Simulation summary

| formula | symmetry | system | lab value | functional | remark | formation enthalpy [eV per atom] |
|---|---|---|---|---|---|---|
| Cu2Ge2SSe3 | Cmmm | - | - | r2SCAN-L | doubtful: it includes the strain energy of another functional's geometry | -0.1 |
| Pd3Al | P63/mmc | - | - | DFT-r2SCAN | - | -0.6 |
| Ba2IrRhTa2F2 | P-4m2 | - | - | PET-MAD-S 1.6 (machine-learned potential) | - | -1.4 |
| Na2SnCl4I2 | I4/mmm | - | - | MACE-MPA-0 (machine-learned potential) | - | -1.2 |
| TiPd6Ge6 | P6/mmm | - | - | r2SCAN+rVV10 | doubtful: it includes the strain energy of another functional's geometry | -0.3 |
| C5H3At2N | Fmm2 | - | - | PET-MAD-S 1.6+D3(BJ) (machine-learned potential) | - | 0.1 |
| MnFeIr2Co2Ga2 | P-4m2 | - | - | PET-OMat-S (machine-learned potential) | - | -0.3 |
| TiSHBr | R3m | - | - | r2SCAN+D3(BJ) | - | -1.2 |
| NiCo3B2 | Fmm2 | - | - | RPA@PBEsol | doubtful: it includes the strain energy of another functional's geometry | -0.1 |
| RbKSc2As2O | I4mm | - | - | BEEF-vdW | - | -1.5 |
| MnB | I41/amd | - | MnB (Pnma): formation enthalpy -75.31 kJ/mol (298 K) | PET-OMat-S (machine-learned potential) | - | -0.5 |
| Ti2VAu | P42/mmc | - | - | PBEsol+SOC | doubtful: it includes the strain energy of another functional's geometry | -0.3 |
| SiZr3SnO10 | R3m | - | - | DFT-PBEsol | - | -2.8 |
| Zn3Hg2S4Te | Imm2 | - | - | WC | doubtful: it includes the strain energy of another functional's geometry | -0.6 |
| Ta4Nb4Mo | I4/mmm | - | - | DFT-r2SCAN | - | 0.0 |
| Hg3CdS2Se2 | R-3m | - | - | r2SCAN-L | doubtful: it includes the strain energy of another functional's geometry | -0.2 |
| Cs5KBi2 | P-6m2 | - | - | LAK | doubtful: it includes the strain energy of another functional's geometry | -0.4 |
| Ta2TiSiC4 | P3m1 | P3m1 ordering, 10% unlike pairs | - | DFT-HSE06 | doubtful: it includes the strain energy of another functional's geometry | -0.1 |
| Pd2Si | P63/mmc | - | Pd2Si (P-62m): formation enthalpy -240.2 kJ/mol, or -0.8297 eV/atom | DFT-PBEsol | - | -0.6 |
| Fe3GaN | Cmcm | - | - | MACE-MPA-0 (machine-learned potential) | - | -0.1 |
| Ti4AlSiC2 | P-6m2 | - | - | DFT-r2SCAN | - | -0.9 |
| PbSnCdSe3 | P21/m | - | - | DFT-r2SCAN | - | -0.5 |
| La4AsSe7 | P-4m2 | - | - | DFT-HSE06 | - | -1.9 |
| Mo2Si | P-31m | - | - | DFT (LDA) | doubtful: it includes the strain energy of another functional's geometry | 0.3 |
| Ba4CuAgSb2O8 | I4/mmm | - | - | DFT-PBEsol | - | -1.7 |
| Ni2AgCu2In | P3m1 | - | - | RPA@r2SCAN | doubtful: it includes the strain energy of another functional's geometry | 0.0 |
| AgAuS2 | C2/m | - | - | r2SCAN+D3(BJ) | - | -0.2 |
| Mn5HgS4Se2 | P3m1 | - | - | DFT-HSE06 | - | -1.0 |
| BeCd6Se7 | R3 | - | - | DFT-r2SCAN | - | -0.8 |
| As4S3 | R-3m | - | - | r2SCAN+D3(BJ) | - | -0.1 |
| Sc4Sn3Ge | Pmm2 | - | - | DFT-PBEsol | - | -0.7 |
| C8H5IN2O6 | P-1 | - | - | r2SCAN+D3(BJ) | - | -0.2 |